{"compound": "vacuum-separated Hf0.5Zr0.5O2 (101) slab containing 3 cation layers and constructed from the monoclinic structure (space group P21/c)", "system": "Hf and Zr in alternate planes, bare", "method": "r²SCAN+rVV10", "remark": "not checked against measurements; the film left that phase as it relaxed, and what it became depends on the search", "out-of-plane distance between metal-ion layers 2 and 3, numbered from the termination with the higher vacuum level [Å]": 1.075}